{"compound": "amorphous InGaZnO4 of low density (4.75 g/cm³)", "system": "O atom (bonded to 1 In and 3 Zn; 3.31 Å from the defect) at an O vacancy (charge 0; the missing O was bonded to 3 In; nearest metals In at 1.7 Å, In at 1.9 Å, In at 2.0 Å, Zn at 3.1 Å and Zn at 3.4 Å)", "method": "r²SCAN", "remark": "such values missed their lab check; a learned potential made the glass", "¹⁷O C_Q [MHz]": 2.75, "EFG tensor asymmetry": 0.44}